{"compound": "amorphous gallium zinc oxide with an atomic Ga:Zn ratio of 5:1", "system": "O atom (bonded to 3 Ga; 2.80 Å from the defect) at an O vacancy holding two H (charge +2; as one H on metal and a hydroxyl; the missing O was bonded to 2 Ga and 2 Zn; nearest metals Ga at 1.8 Å, Zn at 2.2 Å, Ga at 2.3 Å, Zn at 2.5 Å and Ga at 3.2 Å)", "method": "HSE06 on r²SCAN geometries", "remark": "such values missed their lab check; a learned potential made the glass", "C_Q(¹⁷O) [MHz]": 6.62}
{"compound": "amorphous InGaZnO4 quenched at 270 K/ps", "system": "O atom (bonded to 2 In and 1 Zn; to 3 In and 1 Zn without the defect; 2.70 Å from the defect) at an O vacancy holding one H (charge -1; as H on metal; the missing O was bonded to 2 In, 1 Ga and 1 Zn; nearest metals Zn at 1.8 Å, In at 1.8 Å, Ga at 1.9 Å, In at 2.7 Å and Ga at 3.3 Å)", "method": "r²SCAN", "remark": "such values missed their lab check; a learned potential made the glass; it may ionize in a larger cell; metals trap two of the electrons, and in HSE06 such forms are almost never as stable as charge +1; includes a lasting rearrangement of the glass; the sign means little, as η is near 1", "C_Q(¹⁷O) [MHz]": 4.32, "η (EFG)": 0.92}
{"compound": "amorphous In-Ga-Zn oxide (In:Ga:Zn = 10:1:1)", "system": "O atom (bonded to 3 In at 2.06 to 2.10 Å), defect-free, quenched sample 1", "method": "r²SCAN", "remark": "such values missed their lab check; a learned potential made the glass", "C_Q(¹⁷O) [MHz]": 5.62, "η (EFG)": 0.44}
{"compound": "amorphous In2O3", "system": "O atom (bonded to 3 In at 2.23 to 2.25 Å), defect-free, quenched sample 4", "method": "HSE06 on r²SCAN geometries", "remark": "such values missed their lab check; a learned potential made the glass", "C_Q(¹⁷O) [MHz]": 3.17}